First-principles data

We ran r²SCAN+rVV10 on the reaction O-Hf(NEtMe)3* + NH3 → O-Hf(NH2)(NEtMe)2* + HNEtMe (co-reactant's ligand exchange; following O-H* + Hf(NEtMe)4 → O-Hf(NEtMe)3* + HNEtMe; the grafted Hf is bonded to one O and one OH of the surface) on hydroxylated (101) surface of α-cristobalite SiO₂, 4.9 OH nm⁻², all single silanols (1.63 nm² cell) (remark: this method missed its lab check on barriers; a barrierless path may exist; a lower path may exist; other bonds change too) and found that its activation barrier from the adsorbed state is 1.15 eV, its saddle-point energy relative to the separated reactants is 0.36 eV and its Ea,rev (from adsorbed products) is 0.99 eV. When the Ga self-interstitial (Gaᵢ) in InGaZnO₄ (P2/m) (with its cations ordered, net spin 1 μB at charge +2 and 0 μB at charge +1, in a metastable form at charge +1) is calculated with HSE06 (remark: one charge is never the lowest (negative U); the same atoms are lower as another defect; such values missed their lab check), the lattice relaxation energy in charge state +2, starting from the relaxed structure of charge state +1 is 0.87 eV, the dimensionless Huang–Rhys coupling constant S for the defect relaxing in charge state +2 from its charge +1 geometry is 19, the effective vibrational energy ħΩ of the charge +2 state along the +2/+1 configuration coordinate is 39 meV, the effective vibrational energy ħΩ of the charge +1 state along the +2/+1 configuration coordinate is 37 meV and the emission bandwidth at 0 K for hole capture by a center of charge +1 is 0.52 eV.